{"formula": "CaB2S4", "sg": "Cc", "case": "neutral B-on-S antisite defect (B_{S}) (site 2 of 4), 42-atom supercell, referenced to the pure elements", "xc": "PBEsol", "formation energy [eV]": 3.47}
{"formula": "Al3Cu2PdZr3", "sg": "P31m", "case": "neutral Zr-on-Cu antisite defect (Zr_{Cu}), 27-atom supercell, referenced to the pure elements", "xc": "HSE06", "remark": "doubtful: it includes the strain energy of another functional's geometry", "formation energy [eV]": 2.78}